DFT results

With HISS, we obtain for an interstitial H defect in the near-interface region of an amorphous HfO2/monolayer WSe2 stack (0.3 Å into monolayer WSe2 from interface 2, bonded to 1 O in charge state +1 and to 1 Se in charge state -1) (remark: one site in one model; one charge is only metastable; includes a wider rearrangement of the stack; the defect moves or rebonds away from this site; its depth differs with its charge; the same calculation in HSE06 missed its lab check) a transition level above valence band of monolayer WSe2 (+1/-1) of 2.54 eV.